{"formula": "clean Si(100)-p(2×2) with buckled dimers", "case": "surface Si atom (bonded to 3 Si, and to N of the adsorbate; 0.3 Å below the adsorbate-free surface's top heavy atom) beside the adsorbed product of the step HfCp(NMe2)3 → Hf(C5H5)(NMe2)2* + NMe2*, adsorption density 0.85 nm⁻²", "xc": "HSE06 ΔSCF on r2SCAN+rVV10 geometries", "remark": "its lab check passed, but had no case like this; the product may have lower forms", "Si 2p3/2 core-electron binding energy (CEBE) from the adsorbate-free substrate's vacuum level on a scale anchored to one measured line [eV]": 105.02, "binding energy offset of the silicon 2p3/2 photoemission peak from the substrate's own peak [eV]": 0.72}